Y-Sn compound YSn3 (#38) | r2SCAN | density: 6.83 g/cm³ | energy above competing phases: 118 meV/atom | states at Fermi level: 0.45 per eV per atom
SiC (#61) | r2SCAN | density: 3.20 g/cm³ | energy above competing phases: 26 meV/atom | cohesive energy: 6.41 eV/atom; vs measured: SiC (phase not stated): density 3.2 g/cm³ (fiber), cohesive energy 283 kcal/mol (heat of vaporization)